DFT results

Formula	Space group	System	Functional	Remark	Result
gold	Fm-3m, no. 225	Au-site Zr at the (111) ISF	r2SCAN (VASP)	this method missed its lab check	Δγ per 1% of sites (dilute random solution estimate) 3.3 mJ/m²
metallic rhodium	Fm-3m, no. 225	Sb solute atom at an Rh lattice site, coherent TB on (111),	r2SCAN	this method missed its lab check	Δγ per 1% of sites (dilute random solution estimate) -3.6 mJ/m²
Ru	P63/mmc	Cd on Ru's site at the I2 stacking fault on (0001)	r2SCAN	this method missed its lab check; the reference site may not be converged	Δγ per 1% of sites (dilute random solution estimate) -39.4 mJ/m²
copper	Fm-3m, no. 225	Mn solute atom at an Cu lattice site, coherent TB on (111),	r2SCAN	this method missed its lab check	Δγ per 1% of sites (dilute random solution estimate) -0.3 mJ/m²
aluminium	Fm-3m, no. 225	Al-site Fe at the (111) ISF	r2SCAN	this method missed its lab check; the reference site may not be converged	Δγ per 1% of sites (dilute random solution estimate) 3.9 mJ/m²
iridium	Fm-3m, no. 225	Ir-site Si at the (111) ISF	r2SCAN	this method missed its lab check	Δγ per 1% of sites (dilute random solution estimate) -18.1 mJ/m²
gallium monoarsenide	F-43m, no. 216	P solute atom at an As lattice site, coherent TB on (111),, rotation twin, q = 0	r2SCAN (VASP)	not checked against measurements; no larger than its uncertainty	change in the fault energy per 1% of sites (of the As sites, estimated for a dilute random solution) 0.0 mJ/m²
osmium	P63/mmc, no. 194	Ti replacing Os at the I2 fault, (0001) plane,	r2SCAN	this method missed its lab check	Δγ per 1% of sites (dilute random solution estimate) -15.2 mJ/m²
Ti	P63/mmc	Nb on Ti's site at the I2 stacking fault on (0001)	r2SCAN	this method missed its lab check	Δγ per 1% of sites (dilute random solution estimate) -13.5 mJ/m²
metallic silver	Fm-3m, no. 225	Ag-site Cr at the (111) ISF	r2SCAN	this method missed its lab check	Δγ per 1% of sites (dilute random solution estimate) 0.4 mJ/m²
indium monoantimonide	F-43m, no. 216	Sb-site As at the (111) ISF, charge state 0	r2SCAN (VASP)	not checked against measurements; no larger than its uncertainty	change in the fault energy per 1% of sites (of the Sb sites, estimated for a dilute random solution) 0.1 mJ/m²